* rhombohedral NiB4 (R-3m), +1.6% biaxial strain in the (0001) plane: HSE06 hybrid DFT N(E) within ~0.2 eV of EF 0.110 states/eV per atom, E_strained − E_unstrained 5.025 meV per atom, ⟨σ∥⟩ (tension positive) 6.841 GPa
* triclinic C4H10Se (P1): HSE06+D3 calculated minimum direct energy gap 4.809 eV, directionally averaged hole effective mass (harmonic mean) 3.841 m_e
* trigonal K2CaSe2 (P-3m1): r2SCAN meta-GGA (remark: doubtful) directionally averaged hole effective mass (harmonic mean) 2.563 m_e
* trigonal CuNaBrI (P3m1), on the lattice of AgCuBrI: r2SCAN meta-GGA (remark: without LO-TO splitting) highest optical phonon frequency at Γ 216 cm^-1
* HfZr3Mo2Si4 (Immm): r2SCAN meta-GGA N(E) within ~0.4 eV of EF 0.358 states/eV per atom, ΔE relative to the Amm2 configuration 0.202 meV per atom
* monoclinic GaCdAgTe2Se (Cc), -1.5% biaxial strain in the (100) plane: HSE06 hybrid DFT a 7.797 Å, b-axis length 12.90 Å, c-axis lattice parameter 7.584 Å, crystal density 5.804 g/cm^3, avg. NN distance rNN 2.560 Å, shortest bond length from Cd to its first coordination sphere 2.656 Å
* orthorhombic Ni5CoFe4Mn2 (Pmm2): r2SCAN meta-GGA (remark: doubtful: it includes the strain energy of another functional's geometry) enthalpy of formation -0.01 eV per atom
* tetragonal CdPb4S3Se2 (I4/mmm), -2.4% uniaxial strain along [001]: evGW0@r²SCAN calculated minimum direct energy gap 0.963 eV
* trigonal Ta3NaRb2Se9 (P-3m1): GGA-PBEsol N(E) within ~0.4 eV of EF 0.376 states/eV per atom
* CaLaZn (I4mm), -0.8% uniaxial strain along [100]: vdW-DF-C09 V/N 28.4 Å³/atom
* rhombohedral Al3CuCo3 (R3m), +1.5% uniaxial strain along [0001]: r2SCAN meta-GGA (remark: doubtful) E_strained − E_unstrained 2.308 meV per atom, stress along the uniaxial loading direction (positive for tension) 3.834 GPa
* Rb2ScRuO6 (Fm-3m): MACE-MPA-0 (machine-learned potential) B0 124 GPa
* triclinic Rh2La3CaSi2 (P1): HSE06 hybrid DFT calculated band-gap energy 0.00 eV
* tetragonal Mn2Pd5Sb (I4/mmm): vdW-DF-cx (remark: not the ground state; doubtful: it includes the strain energy of another functional's geometry) enthalpy of formation -0.25 eV per atom
* cubic Ni4ZrSb (F-43m), +1.2% biaxial strain in the (001) plane: HSE03 total magnetic moment per atom 0.20 μB per atom
* CdCu2ZnO4 (Cmmm): SevenNet-0 (machine-learned potential) (remark: without LO-TO splitting) highest optical phonon frequency at Γ 505 cm^-1
* monoclinic Y4PSe2S (P2/m): MACE-MPA-0 (machine-learned potential) (remark: without LO-TO splitting) highest optical phonon frequency at Γ 305 cm^-1
* rock-salt NpN: r2SCAN meta-GGA total magnetic moment per atom 1.83 μB per atom; vs observed: saturation moment per atom 0.7 μB (NaCl type, extrapolated to 0 K)
* Mo2Se3Te (R3m): PBEsol+DMFT long-time d-shell moment in the paramagnet (maximum over sites) 0.000 Bohr magnetons, largest instantaneous d-electron local moment 1.786 Bohr magnetons
* cubic CuTa (Pm-3m): DFT-LDA enthalpy of formation 0.20 eV per atom
* triclinic C4H8N3O4As (P1): r²SCAN+D3(BJ) calculated minimum direct energy gap 3.839 eV
* tetragonal ZnMn (P4/mmm), spins parallel: PBEsol+SOC N(E) within ~0.4 eV of EF 0.756 states/eV per atom, highest spin moment of any atom 2.798 Bohr magnetons, largest absolute orbital contribution to an atom's magnetic moment 0.006 Bohr magnetons; vs observed: Mn0.50Zn0.50 (alloy, β1, CsCl type, Pm-3m): ordered moment 3.4 μB (for Mn, canted, total Mn moment, neutron diffraction)
* monoclinic Ge6SSe4Te (Cm), at 3 GPa: PET-OMAD-S (machine-learned potential) V/N 21.1 Å³/atom
* orthorhombic Ni2Pd6Fe (Fmmm), +2.4% biaxial strain in the (001) plane: BEEF-vdW total magnetic moment per atom 0.72 μB per atom
* tetragonal ScAgSiSe4 (I-4): HSE06 hybrid DFT effective mass of electrons 0.72 m_e
* CaIn2O4 (I4/mmm): TASK directionally averaged hole effective mass (harmonic mean) 1.706 m_e
* Zr6Si2BC (C2/m): TM (remark: doubtful: it includes the strain energy of another functional's geometry) enthalpy of formation -0.81 eV per atom
* monoclinic C22H14N2 (P21/c), at 3 GPa: HSE06+D3(BJ) (remark: without LO-TO splitting) highest optical phonon frequency at Γ 3599 cm^-1
* trigonal P2Se3 (P-3m1): vdW-DF3-opt2 (remark: without LO-TO splitting) highest optical phonon frequency at Γ 359 cm^-1
* monoclinic Zn2SnCd2Te5 (Cc): r2SCAN meta-GGA effective mass of electrons 0.29 m_e
* tetragonal MoV3C4 (I4/mmm): r²SCAN+SOC N(E) within ~0.2 eV of EF 0.546 states/eV per atom
* hexagonal Mn4SiC2As (P-6m2): PET-OMat-S (machine-learned potential) (remark: not the ground state) B0 148 GPa